DFT results

gas-phase addition reaction of MoOCl4 with HBr giving Mo(OH)BrCl4
functional: transition-state theory with Eckart tunneling on PW6B95-D3(BJ)//ωB97X-D3(BJ)
remark: not checked against measurements; may be far slower at low pressure
log10 of the high-pressure-limit rate constant (cm³ molecule⁻¹ s⁻¹) at 100 °C: -26.8
log10 of the high-pressure-limit rate constant (cm³ molecule⁻¹ s⁻¹) at 200 °C: -24.1
log10 of the high-pressure-limit rate constant (cm³ molecule⁻¹ s⁻¹) at 300 °C: -22.2
log10 of the high-pressure-limit rate constant (cm³ molecule⁻¹ s⁻¹) at 400 °C: -20.8

hafnium zirconate (space group Cmmm), point defect Li_Zr
functional: r2SCAN with HSE06 band edges
remark: the host's gap may be too narrow; the carriers probably lie mostly on the host's atoms
ε(+/2+) − Ev: 0.89 eV
Ec − ε(+/2+): 4.41 eV

W GB diffusion in fcc Rh (along the Σ7 (321)[-111] symmetric tilt GB)
functional: RPBE
remark: the same calculation in r2SCAN missed its lab check
migration energy of the substitutional tungsten–rhodium vacancy complex along [-111]: 1.00 eV
migration energy of the substitutional tungsten–rhodium vacancy complex along [1-45]: 1.00 eV

a regular Si-O bond near the interface of HfO2/SiO2 on Si(110), 1.0 Å into the amorphous SiO2 from interface 1, the upper (110) face of Si against SiO2, total charge 0, reaction: among the atoms of Si-O + HF, a step that breaks O-H and F-H and forms O-H, Si-F, O-Hf and Si-F
functional: r2SCAN + transition-state theory with a kT/h prefactor
remark: one path at one site in one model; a more direct path may be much lower; not checked against measurements
common logarithm of the forward rate coefficient in s⁻¹, with zero-point correction, at 125 °C: 2.2
common logarithm of the forward rate coefficient in s⁻¹, with zero-point correction, at 400 °C: 6.8
zero-point-corrected log10 of the reverse reaction rate in s⁻¹ at 125 °C: 8.8
zero-point-corrected log10 of the reverse reaction rate in s⁻¹ at 400 °C: 10.7